First-principles data

With r²SCAN+U, we obtain for triclinic Sr₆YMn(BO₃)₆ [P-1] a modulus of rigidity of 46 GPa and a Young's modulus E of 118 GPa.
With phonons at Γ and the response to a field (r²SCAN), we obtain for 10H-SiC [No. 156] a static relative permittivity supplied to AMSET of 9.9 and a ħω_po of 121 meV.